Calculations on ZnIr2Ge (space group No. 225) with r2SCAN yield a formation enthalpy of -0.21 eV atom⁻¹.